Compound & Space group & Method & Result \\
\hline
orthorhombic Bi2PuO6 & Immm, No. 71 & r2SCAN & Pu spin moment magnitude (with SOC) 2.66 μB; O spin moment magnitude (with SOC) 0.13 μB; total ms (with SOC) 2.15 μB per formula unit \\
monoclinic Be2NpI8 & C2/m, No. 12 & r²SCAN+rVV10 & Np spin moment magnitude (with SOC) 3.04 μB \\
triclinic HgMoCl6 & P-1, No. 2 & r²SCAN+U+rVV10 & Mo spin moment magnitude (with SOC) 1.42 μB \\
tetragonal NpPu4O10 & I4/m, No. 87 & r2SCAN & Np spin moment magnitude (with SOC) 2.50 μB; Pu spin moment magnitude (with SOC) 3.51 μB; total ms (with SOC) 18.28 μB per formula unit \\